{"compound": "NaLiAl2Se4", "space_group": "I-4", "method": "PBEsol", "elastic Debye temperature [K]": 214.3}
{"compound": "barium silver phosphide (Ba2AgP)", "space_group": "R3m, no. 160", "method": "PBEsol", "elastic Debye temperature [K]": 158.7}